First-principles data

compound & method & remark & result \\
\hline
Ru(PF3)2(a) → Ru(PF3)(a) + PF3(a) on the ruthenium (0001) surface & harmonic transition-state theory on r²SCAN+rVV10//rev-vdW-DF2 & the same calculation in rev-vdW-DF2 missed its lab check on barriers; an earlier saddle may be higher & log10(k1/s⁻¹), forward step, T = 200 °C 7.4; log10(k1/s⁻¹), forward step, T = 300 °C 8.3; log10(k1/s⁻¹), forward step, T = 400 °C 8.9 \\
Al(CH3)F2(a) → AlF2(a) + CH3(a) on the molybdenum (111) surface & harmonic transition-state theory on RPBE//rev-vdW-DF2 & - & log10(k1/s⁻¹), forward step, T = 200 °C 5.6; log10(k1/s⁻¹), forward step, T = 300 °C 6.9; log10(k1/s⁻¹), forward step, T = 400 °C 7.8; log10 of the reverse rate coefficient in s⁻¹ per surface site at 300 °C, for unit coverages of the reacting species 8.9; log10 of the reactive uptake coefficient per gas-surface collision at T = 300 °C 0.0 \\